[r²SCAN] HfZrO4 (space group Pc), vacancy of Zr next to interstitial H, an ordered alloy (remark: the host may rearrange around v_Zr–H_i(+2); a lower state of v_Zr–H_i(+2) may be missing; the host may rearrange around v_Zr–H_i(+1)): charge-state transition level (2+/+) referenced to the VBM = -0.02 eV
[HSE06] yttrium tin fluoride (YSnF7) (space group P2_1/c), sulfur substituting for fluorine (S_F), site 4e at 0.02 0.74 0.95 (remark: further charges may be stable): charge-state transition level (3+/2+) referenced to the VBM = 1.91 eV, charge-state transition level (3+/2+) under the CBM = 5.75 eV, charge-state transition level (2+/+) referenced to the VBM = 2.80 eV, charge-state transition level (2+/+) under the CBM = 4.87 eV, charge-state transition level (+/0) referenced to the VBM = 3.48 eV, donor ionization energy (+/0) = 4.19 eV
[HSE06] BaTa2O6 (barium metatantalate) (space group P-31m), tantalum monovacancy (V_Ta): charge-state transition level (4-/5-) referenced to the VBM = 3.36 eV, charge-state transition level (4-/5-) under the CBM = 2.57 eV
[r2SCAN+rVV10 with HSE06 band edges] molybdenite (moly disulfide) (space group P6_3/mmc), iodine substituting for sulfur (I_S): charge-state transition level (+/0) referenced to the VBM = 1.04 eV, donor ionization energy (+/0) = 0.44 eV, acceptor ionization energy (0/-) = 1.35 eV, charge-state transition level (0/-) under the CBM = 0.12 eV
[r2SCAN with HSE06 band edges] BeZnSi2As4 (space group I-4), arsenic monovacancy (V_As): charge-state transition level (+/0) referenced to the VBM = 0.57 eV, donor ionization energy (+/0) = 1.19 eV, acceptor ionization energy (0/-) = 0.72 eV, charge-state transition level (0/-) under the CBM = 1.04 eV
[HSE06] strontium phosphide (Sr3P4) (space group Fdd2), nitrogen substituting for phosphorus (N_P), site 16b at 0.09 0.17 0.99: charge-state transition level (2+/+) referenced to the VBM = 0.06 eV, charge-state transition level (2+/+) under the CBM = 1.43 eV, charge-state transition level (+/0) referenced to the VBM = 0.47 eV, donor ionization energy (+/0) = 1.03 eV
[HSE06] tantalum nickel sulfide (Ta2Ni3S8) (space group Pbam), tantalum monovacancy (V_Ta): charge-state transition level (+/-) referenced to the VBM = 0.79 eV, charge-state transition level (+/-) under the CBM = 0.30 eV, charge-state transition level (-/2-) referenced to the VBM = 1.06 eV, charge-state transition level (-/2-) under the CBM = 0.03 eV
[r2SCAN with HSE06 band edges] TbSF (space group P4/nmm), V on Tb's site (remark: 4f levels left out): charge-state transition level (2+/+) referenced to the VBM = 0.12 eV, charge-state transition level (2+/+) under the CBM = 2.06 eV, charge-state transition level (+/0) referenced to the VBM = 0.55 eV, donor ionization energy (+/0) = 1.63 eV, acceptor ionization energy (0/-) = 1.42 eV, charge-state transition level (0/-) under the CBM = 0.75 eV
[HSE06] wurtzite gallium mononitride (space group P6_3mc), magnesium substituting for gallium (Mg_Ga): acceptor ionization energy (0/-) = 0.13 eV, charge-state transition level (0/-) under the CBM = 3.07 eV [expt.: GaN (2H, P63mc): defect level above the valence band = 160 meV (for Mg, 298 K, acceptor); GaN (P63mc): defect level below the conduction band = 0.597 eV (for Mg, trap from generic Mg-related defect, not the shallow acceptor)]
[r2SCAN+rVV10 with HSE06 band edges] LiAlTe2 (lithium aluminum ditelluride) (space group I-42d), aluminum-on-tellurium antisite (Al_Te) (remark: further charges may be stable): charge-state transition level (-/2-) referenced to the VBM = 2.89 eV, charge-state transition level (-/2-) under the CBM = 0.19 eV
[DD-RSH-CAM] Si2Se3S (space group Cm), fluorine substituting for sulfur (F_S): charge-state transition level (+/0) referenced to the VBM = 1.48 eV, donor ionization energy (+/0) = 2.18 eV, acceptor ionization energy (0/-) = 2.53 eV, charge-state transition level (0/-) under the CBM = 1.14 eV
[r2SCAN with HSE06 band edges] HoTaO4 (holmium orthotantalate) (space group C2/c), native tantalum interstitial (Ta_i) (remark: 4f levels left out): charge-state transition level (+/0) referenced to the VBM = 4.35 eV, donor ionization energy (+/0) = 1.36 eV, acceptor ionization energy (0/-) = 4.68 eV, charge-state transition level (0/-) under the CBM = 1.04 eV
[HSE06] La3NbO4Se2F2 (space group Pnma), oxygen monovacancy (V_O), site 4c at 0.28 0.25 0.4 (remark: further charges may be stable; By its imaginary polar vibration the perfect crystal would distort at 0 K, and these numbers are for the undistorted form): charge-state transition level (2+/+) referenced to the VBM = 1.56 eV, charge-state transition level (2+/+) under the CBM = 1.10 eV, charge-state transition level (+/0) referenced to the VBM = 1.95 eV, donor ionization energy (+/0) = 0.72 eV
[HSE06] strontium scandium fluoride (SrSc2F8) (space group C2/m), lithium substituting for strontium (Li_Sr) (remark: further charges may be stable): acceptor ionization energy (0/-) = 1.22 eV, charge-state transition level (0/-) under the CBM = 6.88 eV
[HSE06] 4H-carborundum (space group P6_3mc), silicon monovacancy (V_Si) (remark: v_Si(-4) may not be converged; v_Si can rearrange into a lower defect): charge-state transition level (3-/4-) referenced to the VBM = 3.11 eV, charge-state transition level (3-/4-) under the CBM = 0.03 eV
[HSE06] SrZr(PO4)2 (space group P-1), native zirconium interstitial (Zr_i): charge-state transition level (4+/3+) referenced to the VBM = 3.08 eV, charge-state transition level (4+/3+) under the CBM = 3.02 eV, charge-state transition level (3+/2+) referenced to the VBM = 3.92 eV, charge-state transition level (3+/2+) under the CBM = 2.18 eV, charge-state transition level (2+/+) referenced to the VBM = 4.23 eV, charge-state transition level (2+/+) under the CBM = 1.87 eV
[r2SCAN with HSE06 band edges] Ag2W2O7 (space group P-1), W vacancy, site 2i at 0.23 0.25 0.72: charge-state transition level (-/2-) referenced to the VBM = 0.74 eV, charge-state transition level (-/2-) under the CBM = 2.12 eV, charge-state transition level (2-/3-) referenced to the VBM = 2.51 eV, charge-state transition level (2-/3-) under the CBM = 0.34 eV, charge-state transition level (5-/6-) referenced to the VBM = 2.69 eV, charge-state transition level (5-/6-) under the CBM = 0.17 eV
[DD-RSH-CAM] calcium lanthanum gallium sulfide (CaLaGa3S7) (space group P2_1), sulfur monovacancy (V_S), site 2a at 0.19 0.0 0.11 (remark: further charges may be stable): charge-state transition level (2+/0) referenced to the VBM = 1.90 eV, charge-state transition level (2+/0) under the CBM = 2.05 eV
[HSE06] strontium zinc phosphide (Sr2ZnP2) (space group Cmc2_1), phosphorus monovacancy (V_P), site 4a at 0 0.44 0.8 (remark: further charges may be stable): charge-state transition level (2+/+) referenced to the VBM = 0.57 eV, charge-state transition level (2+/+) under the CBM = 0.98 eV, charge-state transition level (+/0) referenced to the VBM = 1.23 eV, donor ionization energy (+/0) = 0.32 eV, acceptor ionization energy (0/-) = 1.45 eV, charge-state transition level (0/-) under the CBM = 0.09 eV
[r2SCAN with HSE06 band edges] Hf2ON2 (space group I4/mmm), oxygen monovacancy (V_O) (remark: further charges may be stable): charge-state transition level (+/0) referenced to the VBM = 1.60 eV, donor ionization energy (+/0) = 1.43 eV
[HSE06] PNF2 (space group Cmc21), O on N's site: charge-state transition level (+/-) referenced to the VBM = 3.91 eV, charge-state transition level (+/-) under the CBM = 3.75 eV
[r2SCAN with HSE06 band edges] Ba2TiSi2O8 (space group P4bm), Al on Ti's site (remark: further charges may be stable): charge-state transition level (2+/0) referenced to the VBM = 1.20 eV, charge-state transition level (2+/0) under the CBM = 4.65 eV, acceptor ionization energy (0/-) = 2.34 eV, charge-state transition level (0/-) under the CBM = 3.51 eV
[HSE06] NaBS2O8 (space group P2/c), boron monovacancy (V_B): charge-state transition level (2-/3-) referenced to the VBM = 3.65 eV, charge-state transition level (2-/3-) under the CBM = 4.59 eV
[DD-RSH-CAM] SrGa2O4 (strontium gallate) (space group P2_1/c), hydrogen interstitial (H_i): charge-state transition level (+/-) referenced to the VBM = 5.70 eV, charge-state transition level (+/-) under the CBM = 1.24 eV